Simulation summary

CuGaC4N4 [P-43m]; BLYP+U; calculated smallest direct gap 4.109 eV
SrMgTe2 [R-3m, No. 166], constrained to the CaMgTe2 lattice; hybrid DFT (HSE06); calculated smallest direct gap 3.143 eV
Ba3As2P4N8O6 [P-1, No. 2], uniaxially strained by +1.2% along [001]; r2SCANh; calculated smallest direct gap 5.180 eV; energy relative to the unstrained cell 0.997 meV/atom; uniaxial stress, positive in tension 1.954 GPa
ZnCdSn3O8 [Cm], +1.5% uniaxial strain along [010]; HLE16; calculated smallest direct gap 2.579 eV
HfSi2GeO8 [Cmm2, No. 35]; HSE12; calculated smallest direct gap 5.213 eV
Lu4N2S2Se [C2/m, No. 12], constrained to the Y4N2S2Se lattice; hybrid DFT (HSE06); calculated smallest direct gap 2.668 eV
In3Ga3As2Sb4 [Pmm2, No. 25]; hybrid DFT (HSE06); calculated smallest direct gap 0.213 eV
ScTaO4 [I-4m2, No. 119]; hybrid DFT (HSE06); calculated smallest direct gap 4.574 eV